Within evGW0@r2SCAN, SrPbW2S8 in I-4 is found to have a calculated minimum vertical band gap of 2.337 eV.